Simulation summary

| compound | symmetry | method | remark | energy relative to the NiAs type structure [meV/atom] |
|---|---|---|---|---|
| rock-salt ZrN | Fm-3m | GGA-PBE | doubtful: it includes the strain energy of another functional's geometry | -347.6 |
| MoN | I4/mmm | PET-MAD-S 1.6 (machine-learned potential) | doubtful: it includes the strain energy of another functional's geometry | 260.0 |